## a-InGaZnO4 (cooling rate 3 K/ps), Ga atom (bonded to 4 O; 3.47 Å from the defect) at interstitial H (charge -1; as H on metal; nearest metals Zn at 1.7 Å, Zn at 1.9 Å, In at 2.2 Å, Ga at 2.7 Å and Ga at 3.1 Å)
DFT-r2SCAN results
remark: such values missed their lab check; a learned potential made the glass; usually not the lowest form at this charge; includes a lasting rearrangement of the glass; the sign means little, as η is near 1
gallium-71 quadrupolar coupling C_Q: -16.9 MHz
electric field gradient asymmetry parameter: 0.97